Calculated properties

With an independent-particle absorption spectrum (r²SCAN+rVV10, shifted to HSE06's gap), we obtain for InSbO4 in I4_1md, tetragonal an optical birefringence at 589 nm of 0.065, a 589 nm refractive index of 2.03 and a computed energy of the absorption threshold above the fundamental gap of 0.55 eV. Calculations on Li3PdSi2 in I4_1/amd, tetragonal with r2SCAN meta-GGA yield an atomic volume of 12.9 Å³/atom. Calculations on LaNi5H3 in P6mm, hexagonal with r2SCAN meta-GGA (remark: the magnetic order is undecided) yield a maximum local moment m_max of 0.24 Bohr magnetons, a magnetisation μ0M of 0.00 T, an unsigned degree of spin polarisation at EF of 0.0 % and a lowest energy among non-FM spin configurations, referenced to FM of -1 meV per magnetic atom. With phonons at Γ and the response to a field (r²SCAN+rVV10), we obtain for AuCl in Cmme (temperature: 300, carriers: holes, doping: 19) an AMSET input static dielectric constant ε0 of 5.8 and a polar phonon effective energy ħω_eff of 19 meV. Calculations on Nb3Ir in Pm-3n, cubic with DFT-LDA yield a ΔEf of -0.42 eV per atom. With r2SCAN meta-GGA, we obtain for Li2Sn2O5 in C2/m, monoclinic a computed bandgap of 3.02 eV. With r2SCAN meta-GGA, we obtain for ZnAlAsSe in Pmm2, orthorhombic a theoretical density of 4.48 g/cm³, an energy relative to competing phases of 40 meV per atom and a cohesive energy (E_coh) of 3.31 eV per atom. With r²SCAN+rVV10, we obtain for BaZr2SbTe5 in Imm2, orthorhombic a theoretical density of 6.40 g/cm³, an energy relative to competing phases of 219 meV per atom, a cohesive energy (E_coh) of 4.23 eV per atom and a N(EF) of 0.28 per eV per atom.